Calculated properties

Calculations on an O atom (neighbours Zn at 1.95 Å (which has 4 O), Zn at 2.04 Å (4 O), In at 2.13 Å (5 O), In at 2.38 Å (6 O); 2.61 Å from the defect) at interstitial H (charge 0; as H on metal; nearest metals Zn at 1.7 Å, In at 1.9 Å, Ga at 2.8 Å, Zn at 2.8 Å and In at 2.9 Å) in non-crystalline InGaZnO4 with LAK on r2SCAN geometries (remark: a learned potential made the glass; the structure isn't a minimum in HSE06; this form is never the stable one in HSE06) yield a net s spin on the atom (in its PAW sphere) of 0.002 electrons and a net p spin on the atom (in its PAW sphere) of 0.064 electrons.